Formula, Symmetry, System, Functional, Remark, Result
MgPtPdAu, "Pmmm, #47", "neutral missing gold atom, 32-atom cell, μi = μi(pure element)", GGA-PBEsol, -, defect formation energy 1.92 eV
TiMo2Al2, "P4/mbm, #127", "neutral missing titanium atom, 30-atom host supercell", r2SCAN meta-GGA, -, electronic density of states near the Fermi level (within about 0.4 eV) 0.449 states/eV per atom
SnGe4SSe4, Cm, "neutral O interstitial, 30-atom cell, from the pure elements", GGA-PBEsol, -, defect formation energy -0.68 eV
MgCd4Se5, "I-4, #82", "(100) surface, 9.6 Å thick film", BEEF-vdW, -, valence band maximum below the vacuum level 5.75 eV
MoPt2Ge3, "Pmc2_1, #26", "neutral missing platinum atom (10-fold site), 24-atom cell, μi = μi(pure element)", SevenNet-0 (machine-learned potential), doubtful: it relaxed to a cell whose proportions differ from the given one's by over 8%, defect formation energy 0.86 eV
Pb2Hg2SeS3, "P3m1, #156", -, r2SCAN meta-GGA, -, volume per atom 27.7 Å³ per atom
Ba4BiI5, "Immm, #71", -, r2SCAN meta-GGA, -, volume per atom 49.9 Å³ per atom
Ba2NH, P-3m1, "(11-20) surface, 5.8 Å film", HSE06 hybrid DFT, -, specific surface energy 0.59 J m-2
Pt2OCl2, "I4_1/amd, #141", -, HSE06 hybrid DFT, -, calculated band gap Eg 2.74 eV
Y2AsSb, P63/mmc, "(11-20) surface, 10.4 Å film", mBEEF, -, work function Φ 4.00 eV
MoWB4, "Cm, #8", -, r2SCAN meta-GGA, -, volume per atom 9.1 Å³ per atom
La2PdAgGe2, "P-6m2, #187", "(11-20) surface, 8.8 Å thick film", r2SCAN+D3(BJ)+SOC, doubtful: it includes the strain energy of another functional's geometry, specific surface energy 1.43 J m-2
Zn2SiO4-V, Imma, "Co substituting for Si, 1 in 4", HSEsol, -, calculated gap between the highest occupied and lowest unoccupied levels 1.615 eV; M_tot per cell 5 μB; maximum local spin moment 3.170 μB
Gd3Cu3Sb4, I-43d, "neutral Sb-on-Cu antisite, 40-atom cell", r2SCAN50, "doubtful: the k-mesh, or the interpolation on it, may be too coarse", calculated maximum gap around the Fermi energy 1.455 eV; calculated gap between the highest occupied and lowest unoccupied levels 1.455 eV; M_tot per cell 84 μB
HfTiSi4, "Pmma, #51", -, r2SCAN+SOC, doubtful: it includes the strain energy of another functional's geometry, formation enthalpy -0.55 eV/atom
Ba2AuCu, "Pmc2_1, #26", "neutral missing barium atom (next to 4 Au and 3 Cu), 32-atom host supercell", r2SCAN meta-GGA, -, electronic density of states near the Fermi level (within about 0.4 eV) 0.648 states/eV per atom